Within DFT-r2SCAN, an In atom (bonded to 6 O; 3.72 Å from the defect) at an O vacancy holding one H (charge +1; as H on metal; the missing O was bonded to 2 In and 1 Ga; nearest metals Ga at 1.9 Å, In at 2.0 Å, In at 2.4 Å, Ga at 3.3 Å and Zn at 3.4 Å) in amorphous phase of InGaZnO4 (3 K/ps quench) (remark: such values missed their lab check, which had only other elements; a learned potential made the glass) is found to have a ¹¹⁵In NQCC (C_Q) of -241 MHz and an EFG asymmetry parameter η of 0.78.

An In atom (bonded to 6 O; 3.86 Å from the defect) at an O vacancy holding two H (charge +2; as one H on metal and a hydroxyl; the missing O was bonded to 2 In and 2 Ga; nearest metals Ga at 1.8 Å, Ga at 2.2 Å, In at 2.4 Å, In at 2.5 Å and Zn at 3.5 Å) in amorphous In-Ga-Zn-O (In:Ga:Zn = 4:2:3) was studied in DFT-r2SCAN (remark: such values missed their lab check, which had only other elements; a learned potential made the glass), where its ¹¹⁵In NQCC (C_Q) equals -237 MHz and its EFG asymmetry parameter η equals 0.35.